Calculated properties

Crystal; System; Method; Remark; Result
ZrO2 with the tetragonal P42/nmc structure; clamped to the polar phase's (111) plane at -2% biaxial strain, in its own lowest orientation; r2SCAN+rVV10; -; "mean Born effective charge of Zr 5.44 e; mean Born effective charge of O -2.72 e"
Pca2₁ ZrO2 with an uncompensated oxygen-vacancy concentration of 1.56% of the O sublattice; (001) film at +2% biaxial strain, Zr32O63 cell; r2SCAN+rVV10; -; "mean Born effective charge of Zr 5.33 e; mean Born effective charge of O -2.71 e"
O-deficient, N-doped tetragonal ZrO2 (P42/nmc) with 3.12% N on anion sites and 1.56% compensating vacancies on O sites; clamped to the polar phase's (111) plane at 0% biaxial strain, in its own lowest orientation, Zr32O61N2 cell; r2SCAN+rVV10; -; "mean Born effective charge of Zr 5.42 e; mean Born effective charge of O -2.73 e; mean Born effective charge of N -3.36 e"
o-HfO2:Zr (Pca2₁, 75% of cations) with the dopants filling successive neighbouring cation planes stacked along [100]; stress-free, Zr24Hf8O64 cell; r2SCAN+rVV10; -; "mean Born effective charge of Zr 5.35 e; mean Born effective charge of Hf 5.28 e; mean Born effective charge of O -2.67 e"
tetragonal (P42/nmc) ZrO2 with S on 3.12% of the anion sites; stress-free, Zr32O62S2 cell; r2SCAN+rVV10; the tetragonal cell is distorted, and is tetragonal only on average; "mean Born effective charge of Zr 5.39 e; mean Born effective charge of O -2.72 e; mean Born effective charge of S -1.85 e"
monoclinic (P21/c) ZrO2 with uncompensated vacancies on 3.12% of the O sites; clamped to the polar phase's (001) plane at +2% biaxial strain, in its own lowest orientation, Zr32O62 cell; r2SCAN+rVV10; -; "mean Born effective charge of Zr 5.20 e; mean Born effective charge of O -2.69 e"
polar orthorhombic (Pca21) ZrO2 with uncompensated vacancies on 4.69% of the O sites; stress-free, Zr32O61 cell; r2SCAN+rVV10; -; "mean Born effective charge of Zr 5.25 e; mean Born effective charge of O -2.75 e"
polar orthorhombic (Pca21) ZrO2 with Se on 6.25% of the anion sites; stress-free, Zr32O60Se4 cell; r2SCAN+rVV10; -; "mean Born effective charge of Zr 5.37 e; mean Born effective charge of O -2.74 e; mean Born effective charge of Se -1.82 e"
polar orthorhombic (Pca21) ZrO2 with Se on 1.56% of the anion sites; stress-free, Zr32O63Se cell; r2SCAN+rVV10; -; "mean Born effective charge of Zr 5.38 e; mean Born effective charge of O -2.70 e; mean Born effective charge of Se -1.71 e"